At the a learned potential, harmonic, on a structure that the potential relaxed and DFT didn't level, ZrMoGe (I4/mmm) (element: Mo) shows a lowest Γ-point optical phonon frequency from a machine-learned potential (negative if imaginary) of 118 cm^-1, a ML-potential frequency of the top Gamma-point phonon excluding the LO shift of 268 cm^-1, a lowest phonon frequency at cell-doubling wavevectors from a machine-learning potential (negative if imaginary) of -85 cm^-1, a largest imaginary phonon frequency from a machine-learning potential (given as negative, 0 if none) of -85 cm^-1 and a maximum phonon frequency (machine-learning potential) of 291 cm^-1.
According to PET-MAD, harmonic (on a structure that the potential relaxed and DFT didn't), La2Au6Si3 (P-62m) (element: La) has a lowest Γ-point optical phonon frequency from a machine-learned potential (negative if imaginary) of 51 cm^-1, a ML-potential frequency of the top Gamma-point phonon excluding the LO shift of 317 cm^-1, a lowest phonon frequency at cell-doubling wavevectors from a machine-learning potential (negative if imaginary) of 32 cm^-1, a largest imaginary phonon frequency from a machine-learning potential (given as negative, 0 if none) of 0 cm^-1, a maximum phonon frequency (machine-learning potential) of 342 cm^-1 and a first moment of the normalised phonon DOS from a machine-learned potential of 135 cm^-1.
At the PET-MAD, harmonic, on a structure that the potential relaxed and DFT didn't level, NaRhIrAs2 (I-4m2) (element: Na) shows a lowest Γ-point optical phonon frequency from a machine-learned potential (negative if imaginary) of 96 cm^-1, a ML-potential frequency of the top Gamma-point phonon excluding the LO shift of 249 cm^-1, a lowest phonon frequency at cell-doubling wavevectors from a machine-learning potential (negative if imaginary) of 5 cm^-1, a largest imaginary phonon frequency from a machine-learning potential (given as negative, 0 if none) of 0 cm^-1, a maximum phonon frequency (machine-learning potential) of 261 cm^-1 and a first moment of the normalised phonon DOS from a machine-learned potential of 151 cm^-1.
According to a learned potential, harmonic, on a structure that the potential relaxed and DFT didn't, Li5Sn6 (Immm) has a lowest Γ-point optical phonon frequency from a machine-learned potential (negative if imaginary) of -23 cm^-1, a ML-potential frequency of the top Gamma-point phonon excluding the LO shift of 370 cm^-1, a lowest phonon frequency at cell-doubling wavevectors from a machine-learning potential (negative if imaginary) of -47 cm^-1, a largest imaginary phonon frequency from a machine-learning potential (given as negative, 0 if none) of -47 cm^-1 and a maximum phonon frequency (machine-learning potential) of 374 cm^-1.
At the a learned potential, harmonic, on a structure that the potential relaxed and DFT didn't level, BaTi3Sb5 (P6/mmm) (element: Ba) shows a lowest Γ-point optical phonon frequency from a machine-learned potential (negative if imaginary) of 32 cm^-1, a ML-potential frequency of the top Gamma-point phonon excluding the LO shift of 304 cm^-1, a lowest phonon frequency at cell-doubling wavevectors from a machine-learning potential (negative if imaginary) of -19 cm^-1, a largest imaginary phonon frequency from a machine-learning potential (given as negative, 0 if none) of -22 cm^-1 and a maximum phonon frequency (machine-learning potential) of 304 cm^-1.
According to PET-MAD, harmonic (on a structure that the potential relaxed and DFT didn't), trigonal Ca1 Li2 O2 (P-3m1) has a lowest Γ-point optical phonon frequency from a machine-learned potential (negative if imaginary) of 264 cm^-1, a ML-potential frequency of the top Gamma-point phonon excluding the LO shift of 588 cm^-1, a lowest phonon frequency at cell-doubling wavevectors from a machine-learning potential (negative if imaginary) of 130 cm^-1, a largest imaginary phonon frequency from a machine-learning potential (given as negative, 0 if none) of 0 cm^-1, a maximum phonon frequency (machine-learning potential) of 753 cm^-1 and a first moment of the normalised phonon DOS from a machine-learned potential of 380 cm^-1.
According to a learned potential, harmonic, on a structure that the potential relaxed and DFT didn't, trigonal copper ditelluride (P-3m1) has a lowest Γ-point optical phonon frequency from a machine-learned potential (negative if imaginary) of -33 cm^-1, a ML-potential frequency of the top Gamma-point phonon excluding the LO shift of 170 cm^-1, a lowest phonon frequency at cell-doubling wavevectors from a machine-learning potential (negative if imaginary) of 19 cm^-1, a largest imaginary phonon frequency from a machine-learning potential (given as negative, 0 if none) of -33 cm^-1 and a maximum phonon frequency (machine-learning potential) of 175 cm^-1.
According to PET-MAD, harmonic, on a structure that the potential relaxed and DFT didn't, tetragonal Li1 Sb2 Y1 (P4/nmm) has a lowest Γ-point optical phonon frequency from a machine-learned potential (negative if imaginary) of 58 cm^-1, a ML-potential frequency of the top Gamma-point phonon excluding the LO shift of 345 cm^-1, a lowest phonon frequency at cell-doubling wavevectors from a machine-learning potential (negative if imaginary) of 32 cm^-1, a largest imaginary phonon frequency from a machine-learning potential (given as negative, 0 if none) of 0 cm^-1, a maximum phonon frequency (machine-learning potential) of 363 cm^-1 and a first moment of the normalised phonon DOS from a machine-learned potential of 156 cm^-1.
At the a learned potential, harmonic, on a structure that the potential relaxed and DFT didn't level, monoclinic B3 Lu1 O8 Si1 (P21/c) shows a lowest Γ-point optical phonon frequency from a machine-learned potential (negative if imaginary) of 84 cm^-1, a ML-potential frequency of the top Gamma-point phonon excluding the LO shift of 1229 cm^-1, a lowest phonon frequency at cell-doubling wavevectors from a machine-learning potential (negative if imaginary) of 72 cm^-1, a largest imaginary phonon frequency from a machine-learning potential (given as negative, 0 if none) of 0 cm^-1, a maximum phonon frequency (machine-learning potential) of 1304 cm^-1 and a first moment of the normalised phonon DOS from a machine-learned potential of 622 cm^-1.
At the a learned potential, harmonic, on a structure that the potential relaxed and DFT didn't level, palmierite-type potassium strontium sulfate shows a lowest Γ-point optical phonon frequency from a machine-learned potential (negative if imaginary) of -19 cm^-1, a ML-potential frequency of the top Gamma-point phonon excluding the LO shift of 1172 cm^-1, a lowest phonon frequency at cell-doubling wavevectors from a machine-learning potential (negative if imaginary) of -38 cm^-1, a largest imaginary phonon frequency from a machine-learning potential (given as negative, 0 if none) of -38 cm^-1 and a maximum phonon frequency (machine-learning potential) of 1229 cm^-1.
At the PET-OMAD, harmonic (on a structure that the potential relaxed and DFT didn't) level, orthorhombic Al1 Ge1 Hf1 (Cmcm) (element: Ge) shows a lowest Γ-point optical phonon frequency from a machine-learned potential (negative if imaginary) of 85 cm^-1, a ML-potential frequency of the top Gamma-point phonon excluding the LO shift of 333 cm^-1, a lowest phonon frequency at cell-doubling wavevectors from a machine-learning potential (negative if imaginary) of 58 cm^-1, a largest imaginary phonon frequency from a machine-learning potential (given as negative, 0 if none) of 0 cm^-1, a maximum phonon frequency (machine-learning potential) of 357 cm^-1 and a first moment of the normalised phonon DOS from a machine-learned potential of 176 cm^-1.
At the a learned potential, harmonic, on a structure that the potential relaxed and DFT didn't level, orthorhombic magnesium chloride (Pnnm) shows a lowest Γ-point optical phonon frequency from a machine-learned potential (negative if imaginary) of 65 cm^-1, a ML-potential frequency of the top Gamma-point phonon excluding the LO shift of 325 cm^-1, a lowest phonon frequency at cell-doubling wavevectors from a machine-learning potential (negative if imaginary) of 75 cm^-1, a largest imaginary phonon frequency from a machine-learning potential (given as negative, 0 if none) of 0 cm^-1, a maximum phonon frequency (machine-learning potential) of 413 cm^-1 and a first moment of the normalised phonon DOS from a machine-learned potential of 198 cm^-1.
According to PET-MAD, harmonic (on a structure that the potential relaxed and DFT didn't), tetragonal Ag1 Au1 Br4 (I4/mcm) (element: Ag) has a lowest Γ-point optical phonon frequency from a machine-learned potential (negative if imaginary) of 23 cm^-1, a ML-potential frequency of the top Gamma-point phonon excluding the LO shift of 222 cm^-1, a lowest phonon frequency at cell-doubling wavevectors from a machine-learning potential (negative if imaginary) of 21 cm^-1, a largest imaginary phonon frequency from a machine-learning potential (given as negative, 0 if none) of 0 cm^-1, a maximum phonon frequency (machine-learning potential) of 232 cm^-1 and a first moment of the normalised phonon DOS from a machine-learned potential of 97 cm^-1.
At the a learned potential, harmonic, on a structure that the potential relaxed and DFT didn't level, H5IO3 (P21) (element: I) shows a lowest Γ-point optical phonon frequency from a machine-learned potential (negative if imaginary) of 61 cm^-1, a ML-potential frequency of the top Gamma-point phonon excluding the LO shift of 3615 cm^-1, a lowest phonon frequency at cell-doubling wavevectors from a machine-learning potential (negative if imaginary) of 29 cm^-1 and a maximum phonon frequency (machine-learning potential) of 3641 cm^-1.
According to a learned potential, harmonic, on a structure that the potential relaxed and DFT didn't, ZrOsH6 (R-3m) (element: H) has a lowest Γ-point optical phonon frequency from a machine-learned potential (negative if imaginary) of 44 cm^-1, a ML-potential frequency of the top Gamma-point phonon excluding the LO shift of 2128 cm^-1, a lowest phonon frequency at cell-doubling wavevectors from a machine-learning potential (negative if imaginary) of 57 cm^-1, a largest imaginary phonon frequency from a machine-learning potential (given as negative, 0 if none) of 0 cm^-1, a maximum phonon frequency (machine-learning potential) of 2130 cm^-1 and a first moment of the normalised phonon DOS from a machine-learned potential of 880 cm^-1.
At the PET-MAD, harmonic (on a structure that the potential relaxed and DFT didn't) level, KNaSn2O3 (Cm) shows a lowest Γ-point optical phonon frequency from a machine-learned potential (negative if imaginary) of 72 cm^-1, a ML-potential frequency of the top Gamma-point phonon excluding the LO shift of 656 cm^-1, a lowest phonon frequency at cell-doubling wavevectors from a machine-learning potential (negative if imaginary) of 37 cm^-1, a largest imaginary phonon frequency from a machine-learning potential (given as negative, 0 if none) of 0 cm^-1, a maximum phonon frequency (machine-learning potential) of 681 cm^-1 and a first moment of the normalised phonon DOS from a machine-learned potential of 238 cm^-1.